Formula & Space group & Case & Method & Remark & Result \\
\hline
rutile MgF2 & P42/mnm & As on F's site & r2SCAN & this charge state isn't settled & Bader charge on As for defect charge state q = -2 -2.17 e \\
zinc-blende ZnS & F$\bar{4}$3m & As-for-S substitution (As$_\text{S}$) & r2SCAN & - & Bader charge on As for defect charge state q = -1 -0.86 e \\
tungstic oxide (WO$_{3}$) & P2$_{1}$/c & As-for-W substitution (As$_\text{W}$) & r2SCAN & this charge state isn't settled & Bader charge on As for defect charge state q = +3 2.97 e; Bader charge on As for defect charge state q = +2 2.91 e; Bader charge on As for defect charge state q = -1 2.98 e \\
B3 aluminium phosphide & - & As-for-Al substitution (As$_\text{Al}$) & r2SCAN & - & Bader charge on As for defect charge state q = +2 0.28 e; Bader charge on As for defect charge state q = +1 0.33 e; Bader charge on As for defect charge state q = 0 0.37 e \\
wurtzite cadmium selenide & - & As-for-Se substitution (As$_\text{Se}$) & r2SCAN+rVV10 & this charge state isn't settled & Bader charge on As for defect charge state q = +3 0.19 e; Bader charge on As for defect charge state q = 0 -0.62 e; Bader charge on As for defect charge state q = -1 -0.78 e \\